monoclinic SrFeN2 (space group P2_1/c, no. 14), (110) surface plane, 8.8 Å film | r2SCAN+rVV10 (remark: doubtful: it includes the strain energy of another functional's geometry) | γ_surf: 1.12 J/m2
rhombohedral SrBiO3 (space group R-3, no. 148), (11-20) surface plane, 9.1 Å film | r2SCAN+D3(BJ)-ATM | γ_surf: 0.74 J/m2
tetragonal Fe5PtPd4 (space group P4/mmm, no. 123) | r2SCAN | atomic volume: 13.7 Å3/atom
tetragonal Sr2Ir3CuGa4 (space group P-4m2, no. 115) | PBEsol | ΔEf: -0.46 eV per atom
MgSc2Se (space group R-3m), (11-20) surface, 5.4 Å film | HSE06 | theoretical E_gap: 0.00 eV
monoclinic Au3GaSn (space group P2_1/m, no. 11), (010) surface plane, 8.4 Å film | GAM (remark: doubtful: it includes the strain energy of another functional's geometry) | γ_surf: 0.43 J/m2
monoclinic InBiS2 (space group C2/m, no. 12), (010) surface plane, 3.7 Å film | HSE06 (remark: doubtful: it includes the strain energy of another functional's geometry) | γ_surf: 0.22 J/m2
trigonal Ba2MgF6 (space group P-3m1, no. 164), (10-10) surface plane, 5.0 Å film | HSE06 | theoretical minimum direct band gap: 6.337 eV